## orthorhombic GeS2 [No. 43], Te-on-Ge substitution (TeGe) (site 2 of 2), 1/12 substitution
PET-OMat-S (machine-learned potential) results
energy of substitution: 1.92 eV

## monoclinic Ca2Pd6Ga [No. 12]
HSE06 results
remark: doubtful: it includes the strain energy of another functional's geometry
formation energy per atom: -0.78 eV/atom

## monoclinic Co2Pd3Ni4(110) surface [No. 12], 10.2 Å thick layer
HSE12 results
calculated E_gap: 0.00 eV

## orthorhombic CuPdBiSe3(010) surface [No. 19], 7.9 Å thick layer
PET-MAD-S 1.6 (machine-learned potential) results
γ_surf: 0.54 J m-2

## orthorhombic MnFe2Co2(010) surface [No. 69], 7.9 Å thick layer
r2SCAN results
net magnetization: 2.68 μB per atom

## rhombohedral TaNb6Co6 [No. 166]
PET-OMat-S (machine-learned potential) results
remark: without LO-TO splitting
ω_max(Γ): 301 cm^-1

## rhombohedral YNiAl4Ge2(11-20) surface [No. 166], 10.2 Å thick layer
r2SCAN results
E_vac − E_F: 4.16 eV

## CaLaAsSe [R3m], neutral Se vacancy, 28-atom cell
HSE06 results
remark: doubtful: the moment doesn't fit the electron count, so bands are partly filled on this k-mesh
calculated maximum bandgap in the neighbourhood of the Fermi energy: 0.584 eV
calculated occupied-unoccupied gap: 0.000 eV
total spin magnetic moment of the cell: 1.25 Bohr magnetons
maximum local spin moment: 0.038 Bohr magnetons

## trigonal InSiO3(11-20) surface [No. 162], 7.1 Å thick layer
HSE06 results
valence band maximum below the vacuum level: 7.95 eV

## MgZr5Zn4 [P4/mmm], (110) surface, 9.4 Å film
PET-OMat-S (machine-learned potential) results
γ_surf: 1.42 J m-2

## orthorhombic Mg2NiGa3(010) surface [No. 63], 4.2 Å thick layer
LDA results
remark: doubtful
N(E) within ~0.2 eV of E_F: 0.546 states/eV per atom

## cubic Pt7Cu [No. 225], Ag-on-Pt substitution (AgPt) (next to 12 Pt), 1/28 substitution
WC results
N(E) within ~0.4 eV of E_F: 1.151 states/eV per atom

## rhombohedral Pt6Al5In3Si [No. 146]
r2SCAN results
N(E) within ~0.4 eV of E_F: 0.179 states/eV per atom
Hill-averaged shear modulus G_H: 65.12 GPa
Hill Young's modulus E_H: 171.5 GPa
mixing enthalpy with respect to R-3 Pt6In8Si and R-3 Pt6Al8Si: 59.87 meV per atom
polycrystalline Poisson's ratio ν (Hill average): 0.317
polycrystalline P-wave velocity: 4.738 km/s

## alpha-Co(0001) surface [No. 194], 13.9 Å thick layer
PET-OMat-S (machine-learned potential) results
γ_surf: 2.11 J m-2
observed: Co (β (HCP), P63/mmc): mean surface energy 2.1 J/m²

## AlPS3Se [P1], Hg substituting for Al, 1 in 6
LDA results
calculated maximum bandgap in the neighbourhood of the Fermi energy: 1.788 eV
calculated occupied-unoccupied gap: 0.000 eV

## tetragonal La2Ir4ZnGe3 [No. 115], neutral La vacancy (VLa), 30-atom host supercell
HSE06 results
N(E) within ~0.4 eV of E_F: 0.394 states/eV per atom

## Ag12Ga3Sn [P4/mmm], Li substituting for Ga (site 2 of 2), 1 in 6
MACE-MPA-0 (machine-learned potential) results
energy of substitution: -0.62 eV

## tetragonal Hf3Sc3Mn2Ru4 [No. 139]
MACE-MPA-0 (machine-learned potential) results
Hill-averaged shear modulus G_H: 74.78 GPa
Hill Young's modulus E_H: 184.3 GPa
highest Gamma-point phonon wavenumber of the calculated cell: 262.6 cm^-1
mixing enthalpy with respect to P4/mmm Sc3MnRu2 and P4/mmm Hf3MnRu2: -3.603 meV per atom
polycrystalline Poisson's ratio ν (Hill average): 0.233
polycrystalline P-wave velocity: 4.686 km/s

## SrCa4Mg, (110) film, about 8 Å thick (on the ordered crystal's own axes), with Cd for the outermost Ca
PBEsol results
E_vac − E_F: 3.11 eV

## Sn2GeSi2 [P1], Sb substituting for Sn (site 2 of 4), 1 in 12
HSE06 results
calculated maximum bandgap in the neighbourhood of the Fermi energy: 0.632 eV
calculated occupied-unoccupied gap: 0.000 eV

## TaMo3Se7Te [Cm], neutral Mo vacancy (next to 5 Se and 1 Te), 24-atom cell, from the pure elements
mBEEF results
remark: doubtful: it includes the strain energy of another functional's geometry
E_f: 4.32 eV

## Heusler ZrNi2In(110) surface [No. 225], 8.8 Å thick layer
PBEsol results
γ_surf: 1.70 J m-2

## tetragonal Ti4NiAg [No. 123]
EAM (force field) results
Hill-averaged shear modulus G_H: 34.28 GPa
Hill Young's modulus E_H: 92.69 GPa
elastic modulus C11: 141.8 GPa
elastic modulus C12: 68.70 GPa
elastic modulus C13: 99.46 GPa
elastic modulus C33: 124.8 GPa

## monoclinic Pt3Sn4 [No. 12]
PET-OMat-S (machine-learned potential) results
incompressibility: 95 GPa

## tetragonal Nb3Au2 [No. 139], Ir-on-Au substitution (IrAu), Ir doping level: 25%
LDA results
N(E) within ~0.4 eV of E_F: 0.759 states/eV per atom

## monoclinic Al2Si2O7(010) surface [No. 14], 9.3 Å thick layer
HSE06 results
electron affinity: 3.06 eV

## tetragonal RbK2H2F(110) surface [No. 139], 11.2 Å thick layer
PBEsol results
valence band maximum below the vacuum level: 3.59 eV

## orthorhombic AgCu2PS4 [No. 31], Pd-on-Cu substitution (PdCu), Pd doping level: 25%
r2SCAN results
total spin magnetic moment of the cell: 1 Bohr magnetons
maximum local spin moment: 0.401 Bohr magnetons

## SrMg4Ge3 [P4/mmm], Ba substituting for Sr, 1 in 4
PBEsol results
energy of substitution: -0.24 eV

## LaPdAuSn2 [P-1], neutral La vacancy, 30-atom cell, from the pure elements
HSE06 results
remark: doubtful: it includes the strain energy of another functional's geometry
E_f: 4.41 eV

## SrPd4Bi2, (001)-oriented film, ~11 Å thick, indexed on the ordered crystal's axes
HSE06 results
N(E) within ~0.2 eV of E_F: 0.430 states/eV per atom

## tetragonal WPd6Zn [No. 123], Fe-on-Pd substitution (FePd) (next to 8 Pd, 2 W and 2 Zn), 1/24 substitution
r2SCAN results
a-axis lattice constant: 3.888 Å
unit cell dimension c: 7.742 Å
avg. dopant–NN distance (12 neighbors): 2.720 Å
relative change in mean atomic volume: -0.407 %